DFT results

Rh thermal ALD process [RhCl(CO)$_{2}$]2/O$_{2}$ on Rh(111), doses: 10 Pa for 2 s then 100 Pa for 10 s, with 5 s purges by a mean-field microkinetic model on rev-vdW-DF2 (worse than guessing on published processes) (remark: this model missed its lab check; the model has no sink for the precursor's carbon, so any that stays limits growth; no growth of Rh, with solid RhO2 favoured; that may be false, as this functional puts deposition too far uphill; a gap in growth may be false, as a full layer can jam in the model) → net Rh atom uptake per ALD cycle at 300 °C 0.00 atoms/nm²